DFT results

[harmonic transition-state theory on rev-vdW-DF2] splitting of surface-bound N2H4 into 2 surface-bound NH2 fragments on molybdenum(321) with a pre-existing bromine coverage of 6.3 atoms per nm², supercell area of 1.11 nm² (remark: this method missed its lab check on clean surfaces' barriers): decadic logarithm of the forward rate coefficient in s⁻¹ at 200 °C = 8.2, decadic logarithm of the forward rate coefficient in s⁻¹ at 300 °C = 9.1, decadic logarithm of the forward rate coefficient in s⁻¹ at 400 °C = 9.7, log10 of the reverse rate constant in s⁻¹ at 300 °C, per site at unit coverages = -16.2
[harmonic transition-state theory on rev-vdW-DF2] reaction Ru(C6H6)(chd)* → Ru(cyclo[CCHCHCHCHCH])(chd)* + H* on Al-terminated RuAl(100) precovered with 16.1 H per nm², 1.61 nm² cell, chd: 1,3-cyclohexadiene (remark: this method missed its lab check on clean surfaces' barriers; the barrier may be too high, as the path starts above the reactants' lowest state; may be too fast, as any rise to the separated fragments isn't counted): decadic logarithm of the forward rate coefficient in s⁻¹ at 200 °C = -1.5, decadic logarithm of the forward rate coefficient in s⁻¹ at 300 °C = 1.1, decadic logarithm of the forward rate coefficient in s⁻¹ at 400 °C = 2.9
[harmonic transition-state theory on rev-vdW-DF2] elementary step Rh(hfac)* + O* → Rh* + CF3C(O)2CHC(CF3)O* on the Rh(100) surface, hfac: hexafluoroacetylacetonate (remark: this method missed its lab check on barriers; a bond is so stretched that an adsorbate may be little more than its pieces; the saddle is only one stage's, and another may be higher; the barrier may be too low, as DFT didn't follow the whole path; the barrier may be far too high, as the path may not begin at the reactant's lowest pose; DFT didn't follow the whole path): log10 of the forward rate coefficient in s⁻¹ per surface site at 200 °C, for unit coverages of the reactants = -3.5, log10 of the forward rate coefficient in s⁻¹ per surface site at 300 °C, for unit coverages of the reactants = -0.8, log10 of the forward rate coefficient in s⁻¹ per surface site at 400 °C, for unit coverages of the reactants = 1.1
[harmonic transition-state theory on RPBE//rev-vdW-DF2] reaction Ru(C2H5)Cp(CO)2* → Ru(C2H5)(CO)2* + (Cp)* on Ru(0001) precovered with 10.1 O per nm², supercell area of 1.59 nm² (remark: a lower path may have been missed; DFT didn't follow the whole path; may be too fast, as any rise to the separated fragments isn't counted; the reactant is unbound in this method, so this means little): decadic logarithm of the forward rate coefficient in s⁻¹ at 200 °C = 9.4, decadic logarithm of the forward rate coefficient in s⁻¹ at 300 °C = 10.5, decadic logarithm of the forward rate coefficient in s⁻¹ at 400 °C = 11.2
[harmonic transition-state theory on optB88-vdW//rev-vdW-DF2] reaction Hacac* → acac* + H* on Al-terminated Ni2Al3(10-11), Hacac: acetylacetone (enol), acac: acetylacetonate (remark: the same calculation in rev-vdW-DF2 missed its lab check on barriers): decadic logarithm of the forward rate coefficient in s⁻¹ at 200 °C = 2.9, decadic logarithm of the forward rate coefficient in s⁻¹ at 300 °C = 4.7, decadic logarithm of the forward rate coefficient in s⁻¹ at 400 °C = 6.0, log10 of the reverse rate constant in s⁻¹ at 300 °C, per site at unit coverages = -4.7, base-10 logarithm of the reactive sticking coefficient at 300 °C = 0.0
[harmonic transition-state theory on r2SCAN+rVV10//rev-vdW-DF2] the reaction CuI* + Al* → AlI* + Cu* on Al-terminated θ-CuAl2(001) precovered with 15.7 Al per nm², 1.46 nm² cell (remark: the same calculation in rev-vdW-DF2 missed its lab check on clean surfaces' barriers; the surface itself rearranges; it may split as it lands; the barrier may be too low, as DFT didn't follow the whole path; DFT didn't follow the whole path): log10 of the forward rate coefficient in s⁻¹ per surface site at 200 °C, for unit coverages of the reactants = 7.4, log10 of the forward rate coefficient in s⁻¹ per surface site at 300 °C, for unit coverages of the reactants = 8.3, log10 of the forward rate coefficient in s⁻¹ per surface site at 400 °C, for unit coverages of the reactants = 8.9
[harmonic transition-state theory on r2SCAN+rVV10//rev-vdW-DF2] CF3C(O)CHC(CF2)OH* → CF2C(O)CHC(CF3)O* + H* on Al/Cu-terminated η2-CuAl(001) (axes b < c < a) (remark: the same calculation in rev-vdW-DF2 missed its lab check on barriers; the surface itself rearranges): decadic logarithm of the forward rate coefficient in s⁻¹ at 200 °C = 7.4, decadic logarithm of the forward rate coefficient in s⁻¹ at 300 °C = 8.4, decadic logarithm of the forward rate coefficient in s⁻¹ at 400 °C = 9.1, log10 of the reverse rate constant in s⁻¹ at 300 °C, per site at unit coverages = -1.2
[harmonic transition-state theory on RPBE//rev-vdW-DF2] reaction Mo(N(CH3)2)4(NH3)* → Mo(N(CH3)2)3(NH3)* + N(CH3)2* on Mo/N-terminated β-Mo2N(001) (remark: only an estimate, as no saddle converged): decadic logarithm of the forward rate coefficient in s⁻¹ at 200 °C = 10.5, decadic logarithm of the forward rate coefficient in s⁻¹ at 300 °C = 10.9, decadic logarithm of the forward rate coefficient in s⁻¹ at 400 °C = 11.2, log10 of the reverse rate constant in s⁻¹ at 300 °C, per site at unit coverages = -2.0
[harmonic transition-state theory on rev-vdW-DF2] the reaction CoCp(CO)2* → Co(cyclo[CCHCHCHCH])(CO)2* + H* on Si-terminated CoSi2(111) precovered with 8.1 Cl per nm², 1.49 nm² cell (remark: this method missed its lab check on clean surfaces' barriers; the surface itself rearranges; the layer rearranges into a higher form than its reference, and a lower one may exist; may be too fast, as any rise to the separated fragments isn't counted): decadic logarithm of the forward rate coefficient in s⁻¹ at 200 °C = -12.8, decadic logarithm of the forward rate coefficient in s⁻¹ at 300 °C = -8.6, decadic logarithm of the forward rate coefficient in s⁻¹ at 400 °C = -5.6, log10 of the reactive sticking probability at 300 °C, assuming no blocking by the layer = -21.6
[harmonic transition-state theory on rev-vdW-DF2] reaction Ir(C2H4)2(Cp)* → Ir(cyclo[CCHCHCHCH])(C2H4)2* + H* on Ir(111) precovered with 1.9 (Cp) per nm², supercell area of 1.61 nm² (remark: this method missed its lab check on clean surfaces' barriers; the layer has a lower arrangement that the search missed; the barrier may be too high, as the path starts above the reactants' lowest state; may be too fast, as any rise to the separated fragments isn't counted): decadic logarithm of the forward rate coefficient in s⁻¹ at 200 °C = 9.2, decadic logarithm of the forward rate coefficient in s⁻¹ at 300 °C = 9.7, decadic logarithm of the forward rate coefficient in s⁻¹ at 400 °C = 10.1
[harmonic transition-state theory on RPBE//rev-vdW-DF2] reaction MoOCl4* + SiCl3* → MoOCl3* + SiCl4* on Mo/Si-terminated tetragonal MoSi2(110): log10 of the forward rate coefficient in s⁻¹ per surface site at 200 °C, for unit coverages of the reactants = 6.8, log10 of the forward rate coefficient in s⁻¹ per surface site at 300 °C, for unit coverages of the reactants = 7.8, log10 of the forward rate coefficient in s⁻¹ per surface site at 400 °C, for unit coverages of the reactants = 8.5, log10 of the reverse rate constant in s⁻¹ at 300 °C, per site at unit coverages = 5.9
[harmonic transition-state theory on rev-vdW-DF2] elementary step CH4* → CH3* + H* on the CH3-precovered (8.6 per nm²) Al-terminated Al3Ti(110) surface, supercell area of 1.4 nm² (remark: this method missed its lab check on clean surfaces' barriers; the surface itself rearranges; the layer rearranges into a lower form than its reference; an adsorbed state may be short-lived; the layer has a lower arrangement that the search missed; counts from the reactant's rearranged layer; the top may be too high, as its layer is in a higher form than the reactant's; the layer is metastable): decadic logarithm of the forward rate coefficient in s⁻¹ at 200 °C = -17.9, decadic logarithm of the forward rate coefficient in s⁻¹ at 300 °C = -13.0, decadic logarithm of the forward rate coefficient in s⁻¹ at 400 °C = -9.6